Hf$_3$Zr$_3$Al$_6$C$_{10}$ in No. 156, 2.5 GPa / PBE / change in volume: -1.219 %
ScTiN$_2$ in No. 123, 10 GPa / r2SCAN / change in volume: -3.659 %
WMoS$_4$ in No. 187, 0.5 GPa / PBE+D3(BJ) / change in volume: -0.938 %
W3MoS8 in P-6m2, at 2 GPa / PBE+D3(BJ) / change in volume: -3.231 %